Calculated properties

* CN3Nb2Ti2 (space group P4mm, tetragonal), P replacing N (site 3 of 3), 1 in 12: DFT-PBEsol D(E) averaged from about 0.4 eV below to about 0.4 eV above EF 0.447 states/eV per atom
* In2Al5As6Sb (space group Cm), Sn substituting for Al (site 1 of 5), 1 in 10: r2SCAN-L (remark: doubtful: it includes the strain energy of another functional's geometry) energy of substitution 1.7 eV
* Nb2Ni7 (0 0 1) surface (space group C2/m, monoclinic), 17.6 Å film: DFT (r2SCAN) vacuum work function 5.1 eV
* ordered TiPtGe0.25Si0.75 (space group I-42m, tetragonal), neutral Ti on the Pt site, 24-atom cell: GAM (remark: doubtful: the moment doesn't fit the electron count, so bands are partly filled on this k-mesh) net μ_spin per cell 4.249 μ_B, largest local magnetic moment (spin contribution) 1.133 μ_B
* Ge4Sb2Te7 (space group R-3m), Bi substituting for Te (site 4 of 4), 1 in 28: PET-OMAD-S (machine-learned potential) (remark: doubtful: it includes the strain energy of another functional's geometry) energy of substitution 0.9 eV
* Ca2CdI6 (space group P-31m, trigonal), two-dimensional structure, 4 layers: r2SCAN+rVV10 (remark: doubtful) conduction-band effective mass 0.55 mₑ
* Co7Nb4Ti2 (space group R3m, rhombohedral), Ta replacing Ti (15-fold site), 1 in 8: r2SCAN+rVV10 (remark: doubtful: it includes the strain energy of another functional's geometry) energy of substitution 0.2 eV
* stannite Cu2GeS4Zn (space group I-42m, tetragonal), Ir replacing Zn, 1 in 4: DFT (r2SCAN) lattice parameter a 5.337 Å, c lattice constant 10.41 Å, ⟨d⟩ from the doped site to its 4 NNs 2.268 Å, change in average atomic volume 0.021 %
* AtBr2Cl (space group Cmc2_1, orthorhombic): rVV10 K0 18 GPa
* CsCuCdSe2 (space group Cmme): DFT (r2SCAN) E_f -0.8 eV atom⁻¹
* ordered Ga0.6Al0.4P0.4Sb0.6 (space group R3m, rhombohedral): DFT (r2SCAN) theoretical Eg 0.0 eV
* Mn3SiC (space group I4/mcm): hybrid DFT (HSE06) theoretical Eg 0.0 eV
* Au4MgTi (space group P4/mmm, tetragonal): HSE12s D(E) averaged from about 0.2 eV below to about 0.2 eV above EF 0.420 states/eV per atom
* α-Cu3O8V2 (space group P-1, triclinic), Ru replacing Cu (5-fold site), 1 in 6: DFT (r2SCAN) (remark: doubtful: two programs disagree under PBEsol) net μ_spin per cell 5 μ_B
* PtB (space group I4/mmm), (100) surface, 3.8 Å film: HISS+SOC (remark: doubtful) D(E) averaged from about 0.2 eV below to about 0.2 eV above EF 0.323 states/eV per atom
* CuN3C3H4Cl (space group P-1, triclinic), neutral native C interstitial, 24-atom cell: HSE06+D3(BJ) (remark: doubtful) theoretical widest band gap in the vicinity of the Fermi level 1.857 eV
* BaAg2Al2 (space group P4/nmm): DFT (r2SCAN) D(E) averaged from about 0.2 eV below to about 0.2 eV above EF 0.628 states/eV per atom
* Ge3Ti4V (1 0 1) surface (space group I4/mcm, tetragonal), 4.4 Å film: PET-OMAD-S (machine-learned potential) E_surf 1.9 J m⁻²
* B2 RuAl (space group Pm-3m): LAK D(E) averaged from about 0.4 eV below to about 0.4 eV above EF 0.725 states/eV per atom
* CrPt5P (space group P4/mmm), neutral Cr-on-Pt antisite (12-fold site), 28-atom cell: PBEsol+DMFT max. long-lived d moment (PM state) 3.798 μ_B, max. d-shell μ_inst 3.977 μ_B
* AlC2Ta2Zr3 (space group P3m1, trigonal), Cd replacing Al, 1 in 4: TM D(E) averaged from about 0.4 eV below to about 0.4 eV above EF 0.662 states/eV per atom
* As3LiSi2 (space group Imm2, orthorhombic): hybrid DFT (HSE06) theoretical Eg 0.7 eV
* InSbSn (space group F-43m, cubic): r2SCAN+D3(BJ) (remark: doubtful) D(E) averaged from about 0.4 eV below to about 0.4 eV above EF 0.347 states/eV per atom
* Al3NiPtRh (space group P4mm, tetragonal): DFT (r2SCAN) D(E) averaged from about 0.4 eV below to about 0.4 eV above EF 0.370 states/eV per atom